{"compound": "monoclinic Ba2CN2Cl2", "space_group": "C2/m", "method": "PBEsol", "conduction-band effective mass [m_0]": 0.48}
{"compound": "trigonal Mg3Cd2HgSe6", "space_group": "P3m1", "method": "LDA", "conduction-band effective mass [m_0]": 0.07}
{"compound": "SrAgI2Br", "space_group": "C2", "method": "r²SCAN+D3(BJ)", "conduction-band effective mass [m_0]": 0.29}
{"compound": "monoclinic CaFeOS", "space_group": "P21", "method": "r2SCAN", "remark": "doubtful", "conduction-band effective mass [m_0]": 3.03}
{"compound": "tetragonal Cs2ZrBr5I", "space_group": "I4mm", "method": "r2SCAN", "remark": "doubtful", "conduction-band effective mass [m_0]": 1.65}
{"compound": "monoclinic InGaS2Te", "space_group": "Cc", "method": "SCAN+rVV10", "conduction-band effective mass [m_0]": 0.23}
{"compound": "Li3POSe3", "space_group": "Cm", "method": "LDA", "conduction-band effective mass [m_0]": 0.77}
{"compound": "monoclinic Mg2Zn2SnPbO8", "space_group": "C2/m", "method": "LDA", "conduction-band effective mass [m_0]": 0.23}
{"compound": "orthorhombic CsAuZnSe2", "space_group": "Cmme", "method": "r²SCAN+D4", "conduction-band effective mass [m_0]": 0.34}
{"compound": "CsLi2Sb", "space_group": "Fm-3m", "method": "PBEsol", "conduction-band effective mass [m_0]": 0.38}
{"compound": "rhombohedral Sn2TiSiO6", "space_group": "R3", "method": "SCAN+rVV10", "conduction-band effective mass [m_0]": 1.46}
{"compound": "CaLi2SiSTe3", "space_group": "Cm", "method": "HSE06", "conduction-band effective mass [m_0]": 0.38}
{"compound": "MgTlO6I", "space_group": "P312", "method": "HLE17", "conduction-band effective mass [m_0]": 0.26}
{"compound": "orthorhombic CsRbPb2I6", "space_group": "Pmn21", "method": "r2SCAN", "conduction-band effective mass [m_0]": 0.55}
{"compound": "InGa2Al2N5", "space_group": "R3m", "method": "r2SCAN", "conduction-band effective mass [m_0]": 0.22}
{"compound": "Pb7CdTe8", "space_group": "Pmmm", "method": "r2SCAN", "conduction-band effective mass [m_0]": 0.21}
{"compound": "Rb2K2Ag2AsP", "space_group": "Pm", "method": "PBEsol", "conduction-band effective mass [m_0]": 0.36}
{"compound": "orthorhombic CsK2Br3", "space_group": "Immm", "method": "PBEsol", "conduction-band effective mass [m_0]": 0.37}
{"compound": "orthorhombic RbTlInNbTe4", "space_group": "I222", "method": "PBEsol", "conduction-band effective mass [m_0]": 0.76}
{"compound": "Mg2PbSiP4", "space_group": "I-4", "method": "r2SCAN", "conduction-band effective mass [m_0]": 0.36}
{"compound": "MgSnZn2O4", "space_group": "Pmm2", "method": "vdW-DF2", "conduction-band effective mass [m_0]": 0.63}
{"compound": "La4S2TeSeH4", "space_group": "C2/m", "method": "optPBE-vdW", "conduction-band effective mass [m_0]": 0.45}
{"compound": "trigonal AlSi2HS", "space_group": "P3m1", "method": "r²SCAN+rVV10", "conduction-band effective mass [m_0]": 0.53}
{"compound": "triclinic HfS2Cl2", "space_group": "P-1", "method": "LDA", "conduction-band effective mass [m_0]": 2.47}
{"compound": "Na2RaSnSe4", "space_group": "I-42m", "method": "PBEsol", "conduction-band effective mass [m_0]": 0.22}
{"compound": "triclinic Rb2SeSO5", "space_group": "P1", "method": "LDA", "remark": "doubtful", "conduction-band effective mass [m_0]": 3.33}
{"compound": "trigonal MgCd2Zn5O8", "space_group": "P3m1", "method": "PBEsol", "remark": "doubtful: the gap is so narrow that the bands may be inverted", "conduction-band effective mass [m_0]": 0.10}
{"compound": "monoclinic Cu2CdSiSTe2Se", "space_group": "Cm", "method": "EV93", "conduction-band effective mass [m_0]": 0.15}
{"compound": "CsRbCaClI3", "space_group": "Imm2", "method": "MS2", "conduction-band effective mass [m_0]": 0.38}
{"compound": "triclinic RbAuSeSO8", "space_group": "P1", "method": "PBEsol", "remark": "doubtful", "conduction-band effective mass [m_0]": 3.63}
{"compound": "monoclinic KNa2Sc3Se6", "space_group": "Cm", "method": "LDA", "remark": "doubtful", "conduction-band effective mass [m_0]": 0.73}
{"compound": "monoclinic MgTl2Cl4", "space_group": "C2/m", "method": "r²SCAN+SOC", "conduction-band effective mass [m_0]": 0.83}